Calculated properties

1. Nb4B2SnGe in P-6m2: DFT-HSE06 theoretical E_gap 0.0 eV